{"formula": "Na3In3SeS5", "sg": "P31m", "case": "at 1.5 GPa", "xc": "HSE06 hybrid DFT", "lowest zone-centre optic mode frequency (negative when imaginary) [cm^-1]": 83.84}
{"formula": "3R-CuGaO2", "xc": "r2SCAN meta-GGA", "lowest zone-centre optic mode frequency (negative when imaginary) [cm^-1]": 132.9, "relative permittivity ε_r (electronic contribution, averaged over directions)": 5.471, "directionally averaged long-wavelength refractive index": 2.339, "double refraction (n_e − n_o)": -0.308}